PBE+D3(BJ) predicts that ReSSe (P-3m1) has a DOS within ~0.2 eV of E$_{F}$ of 0.631 states/eV per atom, a G$_{VRH}$ of 30.35 GPa, an aggregate Young's modulus Y (VRH) of 76.74 GPa, a c$_{11}$ of 131.0 GPa, a c$_{12}$ of -2.63 GPa and a c$_{13}$ of 41.37 GPa.